* Sc₄Co₂RuSn (No. 166): r2SCAN ħω_p 1.24 eV, rms Fermi velocity ⟨v_F²⟩^(1/2) 2.19 ×10⁵ m/s, product of resistivity and mean free path 74.2 ×10⁻¹⁶ Ω m², plasma frequency along the direction where it is lowest 0.53 eV, highest plasma frequency ωp in any direction 1.47 eV, ρ0λ along the best axis 53.3 ×10⁻¹⁶ Ω m²
* SrLaMg (I4mm): r2SCAN ħω_p 1.85 eV, rms Fermi velocity ⟨v_F²⟩^(1/2) 2.41 ×10⁵ m/s, product of resistivity and mean free path 37.2 ×10⁻¹⁶ Ω m², plasma frequency along the direction where it is lowest 0.57 eV, highest plasma frequency ωp in any direction 2.23 eV, ρ0λ along the best axis 25.8 ×10⁻¹⁶ Ω m²
* Cu₂MnTi₃Se₈ (No. 166): r2SCAN ħω_p 1.68 eV, rms Fermi velocity ⟨v_F²⟩^(1/2) 2.88 ×10⁵ m/s, product of resistivity and mean free path 52.8 ×10⁻¹⁶ Ω m², plasma frequency along the direction where it is lowest 1.60 eV, highest plasma frequency ωp in any direction 1.84 eV, ρ0λ along the best axis 46.2 ×10⁻¹⁶ Ω m²
* LaYC₃ (No. 199): r2SCAN ħω_p 1.28 eV, rms Fermi velocity ⟨v_F²⟩^(1/2) 1.85 ×10⁵ m/s, product of resistivity and mean free path 61.7 ×10⁻¹⁶ Ω m²
* Ru₅RhGa₆ (No. 71): r2SCAN ħω_p 5.78 eV, rms Fermi velocity ⟨v_F²⟩^(1/2) 4.58 ×10⁵ m/s, product of resistivity and mean free path 8.29 ×10⁻¹⁶ Ω m², plasma frequency along the direction where it is lowest 5.40 eV, highest plasma frequency ωp in any direction 6.08 eV, ρ0λ along the best axis 7.81 ×10⁻¹⁶ Ω m²
* Ag4Au3Zn4 (Imm2): r2SCAN ħω_p 7.14 eV, rms Fermi velocity ⟨v_F²⟩^(1/2) 11.3 ×10⁵ m/s, product of resistivity and mean free path 11.5 ×10⁻¹⁶ Ω m², plasma frequency along the direction where it is lowest 6.26 eV, highest plasma frequency ωp in any direction 8.12 eV, ρ0λ along the best axis 9.55 ×10⁻¹⁶ Ω m²
* Pt₃Ga₂Ge (No. 11): r2SCAN ħω_p 4.54 eV, rms Fermi velocity ⟨v_F²⟩^(1/2) 7.27 ×10⁵ m/s, product of resistivity and mean free path 18.4 ×10⁻¹⁶ Ω m², plasma frequency along the direction where it is lowest 2.93 eV, highest plasma frequency ωp in any direction 6.17 eV, ρ0λ along the best axis 10.2 ×10⁻¹⁶ Ω m²
* Ca₂Pt₂Cd (No. 71): r2SCAN ħω_p 4.97 eV, rms Fermi velocity ⟨v_F²⟩^(1/2) 7.04 ×10⁵ m/s, product of resistivity and mean free path 15.0 ×10⁻¹⁶ Ω m², plasma frequency along the direction where it is lowest 4.27 eV, highest plasma frequency ωp in any direction 5.47 eV, ρ0λ along the best axis 12.0 ×10⁻¹⁶ Ω m²
* cubic U₃Si: r2SCAN ħω_p 4.57 eV, rms Fermi velocity ⟨v_F²⟩^(1/2) 3.01 ×10⁵ m/s, product of resistivity and mean free path 8.20 ×10⁻¹⁶ Ω m², current spin polarization -37 %
* Rb2K2F5 (Cmce): r2SCAN ħω_p 0.38 eV, rms Fermi velocity ⟨v_F²⟩^(1/2) 0.26 ×10⁵ m/s, product of resistivity and mean free path 93.8 ×10⁻¹⁶ Ω m², plasma frequency along the direction where it is lowest 0.25 eV, highest plasma frequency ωp in any direction 0.48 eV, ρ0λ along the best axis 64.9 ×10⁻¹⁶ Ω m²
* Ba₄Pd₅As₅ (No. 63): r2SCAN ħω_p 2.91 eV, rms Fermi velocity ⟨v_F²⟩^(1/2) 4.63 ×10⁵ m/s, product of resistivity and mean free path 29.8 ×10⁻¹⁶ Ω m², plasma frequency along the direction where it is lowest 2.07 eV, highest plasma frequency ωp in any direction 4.02 eV, ρ0λ along the best axis 16.9 ×10⁻¹⁶ Ω m²
* Mg₃PdCu₂ (No. 164): r2SCAN ħω_p 7.76 eV, rms Fermi velocity ⟨v_F²⟩^(1/2) 10.7 ×10⁵ m/s, product of resistivity and mean free path 8.93 ×10⁻¹⁶ Ω m², plasma frequency along the direction where it is lowest 7.54 eV, highest plasma frequency ωp in any direction 7.87 eV, ρ0λ along the best axis 8.69 ×10⁻¹⁶ Ω m²